Simulation summary

BEEF-vdW gives Lu4PdPt3Si4 (space group C2, no. 5) (remark: doubtful: it includes the strain energy of another functional's geometry) an energy of mixing from LuPtSi and LuPdSi in the I41md structure of -0.211 meV/atom.